First-principles data

DFT-PBEsol run on a-SiO2 surface at a coverage of 4.1 OH/nm², band of the rock of CH3 bonded to N (the 2nd highest in wavenumber of 4 such; 2 modes per cell) at the reacting site before the step O-H* + O-SiMe2(NMe2)* → (O)2SiMe2* + HNMe2 (earlier: SiMe2(NMe2)2 binds at O-H and loses NMe2 as HNMe2), 1.5 nm² cell (remark: not checked against measurements; one small patch, and a learned potential made the glass) finished: infrared band strength per cell for out-of-plane polarisation = 49 km/mol
rev-vdW-DF2 run on H-terminated Si(100)-(2×1) (one H per dimer atom), band of the symmetric Si-Cl stretch of Cl bonded to Si (mixed with the motion of the slab's own bonds; Si-Si stretch of Si bonded to three Cl and Si; one mode per cell) at the reacting site after the step Si-H* + SiCl4 → Si-SiCl3* + HCl, 1.2 nm² cell (remark: not checked against measurements; the product may have lower forms; less sure, as it couples to atoms that were held) finished: infrared band strength per cell for out-of-plane polarisation = 8.8 km/mol